## TiHfN2Br2 in #11
PBE+D3(BJ) results
Br–neighbour distance averaged over the 2 closest atoms: 2.671 angstrom

## Co2BrCl5 in Amm2
rev-vdW-DF2 results
Br–neighbour distance averaged over the 2 closest atoms: 2.380 angstrom

## Cd2BrCl3 in #42
PBE+D3(BJ) results
Br–neighbour distance averaged over the 2 closest atoms: 2.611 angstrom

## Bi4S4Br3Cl in #6
PBE+D3(BJ) results
Br–neighbour distance averaged over the 2 closest atoms: 3.044 angstrom
Cl–neighbour distance averaged over the 2 closest atoms: 2.917 angstrom